{"formula": "Hf2V2C3N", "sg": "R-3m, rhombohedral", "xc": "DFT-PBEsol", "C33 [GPa]": 466.4, "C44 [GPa]": 210.7, "ν_VRH": 0.236, "speed of sound (longitudinal, polycrystalline) [km/s]": 7.114, "aggregate shear-wave velocity VS [km/s]": 4.184, "θD^el [K]": 634.6}
{"formula": "HfZr2CoNi2Al3", "sg": "Amm2, orthorhombic", "xc": "DFT-PBEsol", "cell volume per atom [Å^3/atom]": 15.4}
{"formula": "GeSi2", "sg": "P3m1, trigonal", "xc": "PET-MAD-S 1.6 (machine-learned potential)", "cell volume per atom [Å^3/atom]": 21.0}
{"formula": "LaH2I", "sg": "R-3m, rhombohedral", "xc": "HSE06+D3(BJ)", "effective mass of electrons [m_e]": 1.42}
{"formula": "ScSeCl", "sg": "Pmmn", "case": "on the lattice of ScSCl", "xc": "DFT (LDA)", "calculated Eg^dir [eV]": 0.843}
{"formula": "BaPbO2", "sg": "P4/mmm, tetragonal", "xc": "HISS", "calculated Eg^dir [eV]": 1.493, "mh* (harmonic average over directions) [m_e]": 0.212, "G_Hill [GPa]": 43.10, "Hill Young's modulus EH [GPa]": 111.9, "C11 [GPa]": 143.2, "C12 [GPa]": 71.60}
{"formula": "Pb2SSe", "case": "sheet, -0.8% biaxial strain in its plane", "xc": "DFT (LDA)", "remark": "doubtful", "mh* (harmonic average over directions) [m_e]": 0.134, "energy difference ΔE with respect to the unstrained lattice [meV atom⁻¹]": 1.845, "average in-plane stress (tensile positive) [N/m]": -0.789}
{"formula": "BaCaMnCoO5", "sg": "I4/mmm, tetragonal", "xc": "vdW-DF2", "density of states within about 0.4 eV of the Fermi energy [states/eV per atom]": 0.499, "spin polarisation in the vicinity of the Fermi level [%]": -43.46, "highest spin magnetic moment among all atomic sites [Bohr magnetons]": 3.066}
{"formula": "BaSrScTiO6", "sg": "F-43m, cubic", "xc": "DFT-r2SCAN", "density of states within about 0.2 eV of the Fermi energy [states/eV per atom]": 0.600}
{"formula": "In2CO", "sg": "R-3m", "xc": "DFT-r2SCAN", "cell length a [Å]": 3.477, "lattice constant c [Å]": 34.01, "density [g/cm3]": 7.210, "average nearest-neighbor distance [Å]": 2.241, "shortest In–neighbor distance in the first coordination shell [Å]": 2.176, "longest In–X distance (X = first-shell neighbor) [Å]": 2.493}
{"formula": "LiSc4Co2", "sg": "R-3m, rhombohedral", "xc": "PET-OMat-S (machine-learned potential)", "bulk elastic modulus [GPa]": 73}
{"formula": "Sr2LuAsO6", "sg": "C2/m, monoclinic", "xc": "DFT-HSE06", "calculated Eg [eV]": 5.52}
{"formula": "r-BN", "xc": "vdW-DF-C09", "effective mass of electrons [m_e]": 0.50}
{"formula": "FeCoSi", "sg": "P63/mmc, hexagonal", "xc": "MACE-MPA-0 (machine-learned potential)", "cell volume per atom [Å^3/atom]": 11.2}
{"formula": "MnNiSb2", "sg": "P-3m1, trigonal", "xc": "DFT-PBEsol", "remark": "not the ground state", "E_form [eV atom⁻¹]": -0.12}
{"formula": "In3Ga2As5", "sg": "C2, monoclinic", "case": "(100) plane strained biaxially by -1.2%", "xc": "DFT-PBEsol", "energy difference ΔE with respect to the unstrained lattice [meV atom⁻¹]": 2.473, "mean in-plane stress σ∥ (positive = tensile) [GPa]": -1.201}
{"formula": "PbGe5", "sg": "P21/m, monoclinic", "xc": "DFT-HSE06", "calculated Eg [eV]": 0.00}
{"formula": "SrMg2Ag4", "sg": "I4/mmm", "case": "+2% uniaxial strain along [110]", "xc": "DFT-PBEsol", "energy difference ΔE with respect to the unstrained lattice [meV atom⁻¹]": 1.850, "σ (uniaxial, tension positive) [GPa]": 1.457}
{"formula": "Ta3Nb5N8", "sg": "P-6m2", "case": "P-6m2 order with 6% unlike pairs", "xc": "DFT-r2SCAN", "E_form [eV atom⁻¹]": -1.37}
{"formula": "S", "sg": "I4/mmm, tetragonal", "xc": "rVV10", "density of states within about 0.2 eV of the Fermi energy [states/eV per atom]": 0.359, "average band velocity magnitude at EF [10⁵ m/s]": 8.075, "G_Hill [GPa]": 11.81, "Hill Young's modulus EH [GPa]": 31.02, "C11 [GPa]": 94.10, "C12 [GPa]": 4.41, "experiment": "S (Fddd): Young's modulus = 19.5 GPa; S (orthorhombic, Fddd): shear modulus = 5.3 GPa (single crystal, 298 K, isotropic average)"}
{"formula": "Pd4CuAgSn2", "sg": "P4/nmm, tetragonal", "case": "at 16 gigapascals", "xc": "DFT-r2SCAN", "relative change in volume ΔV/V0 [%]": -8.116}
{"formula": "CsMg4SbBi2", "sg": "P4/mmm", "xc": "DFT (LDA)", "calculated Eg [eV]": 0.74}
{"formula": "Cs2NiBi2", "sg": "Cmcm", "xc": "revTPSS", "remark": "doubtful: it includes the strain energy of another functional's geometry", "E_form [eV atom⁻¹]": -0.21}
{"formula": "SeS", "sg": "P1", "case": "+3% biaxial strain in the (001) plane", "xc": "r2SCAN+D3(BJ)", "remark": "doubtful: it relaxed to a cell whose proportions differ from the given one's by over 8%", "cell volume per atom [Å^3/atom]": 27.3}
{"formula": "GaAl2BSb4", "sg": "Imm2, orthorhombic", "xc": "DFT-r2SCAN", "density [g/cm3]": 4.877, "average nearest-neighbor distance [Å]": 2.494, "cell length a [Å]": 4.428, "length of lattice vector b [Å]": 13.65, "lattice constant c [Å]": 7.003, "mean first-shell distance at the Sb site [Å]": 2.545}
{"formula": "H4NiO2F2", "sg": "C2/m, monoclinic", "xc": "LAK", "highest spin magnetic moment among all atomic sites [Bohr magnetons]": 1.768, "median optical transition energy [eV]": 14.79}
{"formula": "GdAg2In", "sg": "Fm-3m", "case": "+2.25% shear strain between [110] and [001]", "xc": "DFT-HSE06", "magnetic moment per atom [μB/atom]": 1.79}
{"formula": "TlRbLa2O4", "sg": "P-6m2, hexagonal", "case": "lattice parameters set to CsRbLa2O4 values", "xc": "DFT-PBEsol", "bulk elastic modulus [GPa]": 60}
{"formula": "PtSn2V2S10", "sg": "P-3m1", "xc": "rev-vdW-DF2", "spin polarisation in the vicinity of the Fermi level [%]": 72.14, "highest spin magnetic moment among all atomic sites [Bohr magnetons]": 1.141}
{"formula": "Sr2YFeO6", "sg": "Fm-3m", "xc": "vdW-DF2", "remark": "doubtful: the gap is so narrow that the bands may be crossed or inverted", "calculated Eg [eV]": 0.11}
{"formula": "ZrTiPd2Si2", "sg": "R3m, rhombohedral", "case": "(11-20) plane strained biaxially by +2.4%", "xc": "r2SCAN+rVV10", "cell volume per atom [Å^3/atom]": 18.1}
{"formula": "FeBiTe", "sg": "P21/c, monoclinic", "xc": "DFT-HSE06", "average distance from the Bi site to its 4 nearest neighbors [Å]": 2.767}